DFT results

When Pb3Mg3Se2Te4 (space group Cm) is calculated with GGA-PBEsol, the density ρ is 5.448 g/cm^3, the mean nearest-neighbour distance is 2.766 angstrom, the lattice constant a is 15.60 angstrom, the b-axis length is 4.724 angstrom, the unit-cell parameter c is 11.28 angstrom and the β (conventional cell) is 91.63 °.
When In3Al2BSb6 (space group P3m1) is calculated with r²SCAN, the density ρ is 5.174 g/cm^3, the mean nearest-neighbour distance is 2.636 angstrom, the lattice constant a is 4.406 angstrom, the unit-cell parameter c is 21.76 angstrom and the mean first-shell distance at the Sb site is 2.701 angstrom.
We ran r²SCAN on Au4AgBi (space group C2/m) and found that its density ρ is 15.56 g/cm^3, its mean nearest-neighbour distance is 2.888 angstrom, its lattice constant a is 4.982 angstrom, its b-axis length is 10.04 angstrom, its unit-cell parameter c is 4.843 angstrom and its β (conventional cell) is 103.3 °.
When Pt4FeZn3 (space group I4/mmm) is calculated with r²SCAN, the density ρ is 15.12 g/cm^3, the mean nearest-neighbour distance is 2.660 angstrom, the lattice constant a is 4.019 angstrom, the unit-cell parameter c is 14.05 angstrom and the average distance from the Fe site to its 12 nearest neighbors is 2.717 angstrom.
We ran r²SCAN on Hf2MoGa2 (space group P4/mbm) and found that its density ρ is 11.25 g/cm^3, its mean nearest-neighbour distance is 2.588 angstrom, its lattice constant a is 6.909 angstrom, its unit-cell parameter c is 3.662 angstrom and its average distance from the Hf site to its 6 nearest neighbors is 2.757 angstrom.
We ran r²SCAN on WTiMo2O8 (space group Cm) and found that its density ρ is 6.099 g/cm^3, its mean nearest-neighbour distance is 1.892 angstrom, its lattice constant a is 12.66 angstrom, its b-axis length is 3.893 angstrom, its unit-cell parameter c is 6.522 angstrom and its β (conventional cell) is 110.9 °.
When Ir4HgAl3 (space group P4/mmm) is calculated with r²SCAN, the density ρ is 15.06 g/cm^3, the mean nearest-neighbour distance is 2.626 angstrom, the lattice constant a is 4.277 angstrom, the unit-cell parameter c is 6.333 angstrom and the mean first-shell distance at the Al site is 2.725 angstrom.
When Sr2Cu2MgO2Se2 (space group I4/mmm) is calculated with GGA-PBEsol, the density ρ is 5.825 g/cm^3, the mean nearest-neighbour distance is 2.353 angstrom, the lattice constant a is 4.043 angstrom, the unit-cell parameter c is 18.01 angstrom and the average distance from the Mg site to its 4 nearest neighbors is 2.022 angstrom.
When HfTa4N4 (space group I4/m) is calculated with r²SCAN, the density ρ is 15.03 g/cm^3, the mean nearest-neighbour distance is 2.177 angstrom, the lattice constant a is 6.959 angstrom, the unit-cell parameter c is 4.373 angstrom and the average distance from the Ta site to its 5 nearest neighbors is 2.219 angstrom.
We ran r²SCAN on Li2WF6 (space group P312) and found that its density ρ is 5.320 g/cm^3 and its mean nearest-neighbour distance is 1.991 angstrom.
When Rb3ClBr2 (space group P-3m1) is calculated with HSE, the density ρ is 3.086 g/cm^3, the mean nearest-neighbour distance is 3.418 angstrom, the lattice constant a is 4.854 angstrom, the unit-cell parameter c is 11.91 angstrom and the average distance from the Rb site to its 6 nearest neighbors is 3.435 angstrom.
We ran r²SCAN on Ir3Cu2Zn3 (space group Immm) and found that its density ρ is 14.15 g/cm^3, its mean nearest-neighbour distance is 2.534 angstrom, its lattice constant a is 3.004 angstrom, its b-axis length is 4.199 angstrom, its unit-cell parameter c is 16.75 angstrom and its average distance from the Ir site to its 14 nearest neighbors is 2.757 angstrom.
We ran r²SCAN on CaNi2Pd2Al6 (space group Amm2) and found that its density ρ is 5.133 g/cm^3, its mean nearest-neighbour distance is 2.527 angstrom, its lattice constant a is 3.934 angstrom, its b-axis length is 7.091 angstrom, its unit-cell parameter c is 12.35 angstrom and its mean first-shell distance at the Al site is 2.750 angstrom.
When Mo5W4 (space group P-3m1) is calculated with r²SCAN, the density ρ is 14.18 g/cm^3, the mean nearest-neighbour distance is 2.731 angstrom, the lattice constant a is 4.478 angstrom, the unit-cell parameter c is 8.196 angstrom and the average distance from the Mo site to its 8 nearest neighbors is 2.739 angstrom.
When CCl3F (space group Pnma) is calculated with r2SCAN+D3(BJ), the density ρ is 2.030 g/cm^3, the mean nearest-neighbour distance is 1.597 angstrom, the lattice constant a is 8.330 angstrom, the b-axis length is 9.100 angstrom, the unit-cell parameter c is 5.930 angstrom and the mean first-shell distance at the Cl site is 1.767 angstrom.
When Fr4CaP2 (space group R-3m) is calculated with r²SCAN, the density ρ is 4.407 g/cm^3, the mean nearest-neighbour distance is 3.288 angstrom, the lattice constant a is 6.482 angstrom, the unit-cell parameter c is 30.88 angstrom and the average distance from the Ca site to its 2 nearest neighbors is 2.697 angstrom.